oxygen vacancy near the a-HfO<sub>2</sub>/a-InGaZn<sub>4</sub>O<sub>7</sub> interface, 6.7 Å into the amorphous InGaZn4O7 from interface 1, total charge 0, reaction: the O vacancy + H2 → 2 H on its cations / RPBE (remark: one path at one site in one model; not checked against measurements) / forward barrier 1.58 eV / reverse barrier 0.67 eV / reaction energy (final less initial state) 0.92 eV
subsurface interstitial H under the Al/Sc-terminated Al3Sc(111) surface, the most weakly bound atom of an adsorbed layer of 10.3 H atoms/nm² (9 per cell), with the others left on the surface, most stable site up to 2.15 Å deep / rev-vdW-DF2 / largest displacement of a host atom (in the cell, from all its H atoms together) 0.22 Å / strain energy of the host lattice (in the cell, from all its H atoms together) 0.39 eV
the gas-phase dissociation RuF5 → RuF4 + F / CCSD(T)//ωB97X-D3(BJ) (remark: not checked against measurements; some of this molecule's thresholds have a large triples correction) / bond dissociation energy at 0 K 2.47 eV
La-doped wurtzite GaN with La on 4.17% of cation sites, relaxed lattice parameters and positions (zero stress), one Ga<sub>46</sub>La<sub>2</sub>N<sub>48</sub> SQS, no configurational averaging / HSE06 (remark: the same calculation in r2SCAN+rVV10 missed its lab check) / optical permittivity perpendicular to c 5.26 / optical permittivity along c 5.39
gas-phase dissociation MeOH⁺ → CH2OH + H⁺, parent molecule: methanol / ωB97M-V//ωB97X-D3(BJ) (remark: not checked against measurements) / dissociation energy at 0 K 6.90 eV
amorphous In-Ga-Zn oxide (In:Ga:Zn = 1:3:2), O atom (bonded to 2 In and 1 Ga; 2.96 Å from the defect) at interstitial H (charge -1; as a hydroxyl; nearest metals Ga at 2.4 Å, Ga at 2.5 Å, Ga at 2.5 Å, Ga at 2.7 Å and In at 3.3 Å) / HSE06 on r²SCAN geometries (remark: such values missed their lab check; a learned potential made the glass; it may ionize in a larger cell; metals trap two of the electrons, and in HSE06 such forms are almost never as stable as charge +1) / quadrupole coupling C_Q of ¹⁷O 5.20 MHz
4H-polytype SiC(000-1) otherwise covered by H, reaction SiH2(g) + CH3* → CH2(SiH3)* (insertion in a surface bond) at a surface C atom, neighbouring C atom carrying H, lateral cell area 0.98 nm² / rev-vdW-DF2//r²SCAN+rVV10 (remark: not checked against measurements) / activation barrier (from the adsorbed state) 0.75 eV / reverse barrier 2.48 eV
copper (Fm-3m), interstitial Ar diffusion, at rest Ar takes a site of Cu and pushes that atom out, at the highest saddle for diffusion in three dimensions, Ar next to 7 Cu / r2SCAN / vibrational energy ħω of Ar in the fixed host (lower of two modes across the path) 37 meV / vibrational energy ħω of Ar in the fixed host (higher of two modes across the path) 37 meV
monoclinic zirconia, Te incorporated on the O sublattice (Te<sub>O</sub>), O site in a shell of 3 Zr, mean radius 2.09 Å, charge states +3 and +2 with net moments of 1 μB and 0 μB respectively, the +3 state being metastable / DD-r²SCAN (remark: it has rearranged away from the named sites; one charge is never the lowest (negative U); the host also self-traps holes; such values missed their lab check) / vertical emission energy if radiative (hole capture at charge +2) 1.42 eV / vertical photoionization energy (hole release from charge +3) 3.32 eV
amorphous In-Ga-Zn oxide (In:Ga:Zn = 3:2:1), 12 non-hydroxyl O atoms (those within 4 Å of the defect) at interstitial H (charge +1; as a hydroxyl; nearest metals Ga at 2.4 Å, Ga at 2.7 Å, In at 2.8 Å, Ga at 3.1 Å and Ga at 3.4 Å) / r2SCAN (remark: not checked against measurements; a learned potential made the glass; without the cell's charged background, about 0.2 eV higher per unit of positive charge) / mean initial-state O 1s binding-energy shift (relative to the same atoms without the defect) 0.13 eV
reaction SiH<sub>2</sub>(OH)-SiF<sub>3</sub> + HF<sub>2</sub>⁻ (Si-Si cleavage, aqueous, Si cluster model), 3 additional explicit water molecules, 1 M etchant, associative mechanism / ωB97M-V/C-PCM//B3LYP-D4 (remark: this method missed its lab check) / Gibbs energy of the reactant complex relative to the separated reactants (25 °C) 4.4 kJ/mol / Gibbs energy of the first transition state relative to the separated reactants (Si-F forms, 25 °C) 20.5 kJ/mol / Gibbs energy of the first intermediate relative to the separated reactants (adduct, 25 °C) -1.0 kJ/mol / Gibbs energy of the second transition state relative to the separated reactants (Si-Si breaks, 25 °C) 6.4 kJ/mol / Gibbs energy of the second intermediate relative to the separated reactants (with the bond broken and a new group on the center, 25 °C) -4.5 kJ/mol / Gibbs energy of the third transition state relative to the separated reactants (Si-F forms and H transfer, 25 °C) 11.6 kJ/mol
amorphous Ta<sub>2</sub>O<sub>5</sub> surface with an OH density of 4.7 nm⁻², reaction O-H* + AlEt3 → O-AlEt2* + C2H6 (first ligand exchange), 1.27 nm² surface cell / r²SCAN+rVV10 (remark: not checked against measurements; includes a rearrangement after desorption; one patch of a glass that a learned potential made) / desorption energy of the gaseous product -0.61 eV
ordered Hf<sub>0.5</sub>Zr<sub>0.5</sub>O<sub>2</sub> (Pc), W incorporated on the Hf sublattice (W<sub>Hf</sub>), atomically ordered alloy, global-minimum geometry for each charge state q / HSE06 (remark: not checked against measurements) / transition level above valence band (+1/0) 3.46 eV / pressure coefficient of the transition level's height above the valence band (+1/0) 12 meV/GPa / pressure coefficient of the transition level's depth below the conduction band (+1/0) -1 meV/GPa
rearranged configuration of a-Si<sub>3</sub>N<sub>4</sub> with surface NH<sub>2</sub> and NH after F-for-NH<sub>2</sub> substitution at 2.6 nm⁻², 1.16 nm² surface cell / HSE06//r²SCAN+rVV10 (remark: one patch of a glass that a learned potential made) / shift of the vacuum level from the unmodified surface (against the potential deep in the slab) 0.83 eV
hydroxylated tetragonal SrTiO3(001), SrO-ended, with 3.3 OH that bridge two Sr and 3.3 lattice OH per nm², band of the bend of OH bonded to two Sr and Ti (the higher in wavenumber of 2 such; 4 modes per cell), cell area 1.2 nm² / PBEsol (remark: not checked against measurements; the real surface's full reconstruction is left out) / infrared intensity (per cell, field normal to the surface) 0.3 km/mol
doubly H-occupied O vacancy in amorphous indium zinc oxide (In/Zn = 1/1) / HISS (remark: a learned potential made the glass; not checked against measurements) / standard deviation over sites of the transition level (+2/0) 0.25 eV / standard deviation over sites of the transition level (+2/0, after any downhill hop at each charge) 0.38 eV
TiO<sub>2</sub> with a rutile-type crystal structure, epitaxial (101) film, 0% in-plane biaxial strain, I212121 symmetry / PBEsol (remark: not checked against measurements; its symmetry isn't settled) / lowest zone-center optical phonon (24-atom cell, no LO-TO splitting) 9 cm-1 / highest zone-center optical phonon (24-atom cell, no LO-TO splitting) 795 cm-1
(CH<sub>3</sub>)<sub>3</sub>CNH<sub>2</sub>/Rh(111) adsorption system / rev-vdW-DF2 (remark: this method missed its lab check on binding energies) / harmonic free energy of adsorption at 10 Pa (200 °C) -0.14 eV / harmonic free energy of adsorption at 10 Pa (300 °C) 0.12 eV / harmonic free energy of adsorption at 10 Pa (400 °C) 0.37 eV
amorphous In-Zn-O with In:Zn = 1:5, Zn atom (bonded to 4 O; to 5 O without the defect; 2.28 Å from the defect) at an O vacancy (charge 0; the missing O was bonded to 3 In and 2 Zn; nearest metals In at 1.5 Å, Zn at 2.2 Å, Zn at 2.3 Å, In at 2.6 Å and In at 2.6 Å) / LAK on r²SCAN geometries (remark: such values missed their lab check; a learned potential made the glass) / quadrupole coupling C_Q of ⁶⁷Zn 13.4 MHz
equilibrium [SbF<sub>3</sub>(H<sub>2</sub>O)<sub>2</sub>](aq) + F⁻(aq) ⇌ [SbF<sub>4</sub>(H<sub>2</sub>O)]⁻(aq) + H<sub>2</sub>O / DLPNO-CCSD(T)/CBS//B3LYP-D4 plus ωB97M-V/SMD solvation with no outer waters (remark: the same calculation in ωB97M-V/SMD missed its lab check; the method's mean absolute error on like measurements is 9.5 log units) / log10 of the binding constant at 25 °C 14.2
gas-phase dissociative electron attachment e⁻ + GeH3(OtBu) → GeH3 + OtBu⁻ / ωB97M-V//ωB97X-D3(BJ) (remark: not checked against measurements) / thermochemical threshold energy at 0 K 1.92 eV
cubic diamond (carbon), Mg at a substitutional site (Mg<sub>C</sub>), charge state -2 / HSE06 (partly with r²SCAN force constants) + T-matrix (remark: not checked against measurements; from a small supercell, whose images affect the defect strongly) / resonant phonon-scattering frequency 9.4 THz
zinc-blende ZnTe, B incorporated on the Te sublattice (B<sub>Te</sub>) / HSE06 (remark: spin-orbit coupling matters here, and is left out) / transition level above valence band (-1/-2) 1.03 eV / transition level below conduction band (-1/-2) 1.29 eV / transition level above valence band (-2/-3) 1.79 eV / transition level below conduction band (-2/-3) 0.53 eV
SiMe2(NMe2)2 adsorbed on hydroxylated α-Al2O3(0001), with 15.3 bridging OH per nm², coverage 0.73 per nm², intact / rev-vdW-DF2//r²SCAN+rVV10 (remark: not checked against measurements) / adsorption energy (negative if bound) -0.74 eV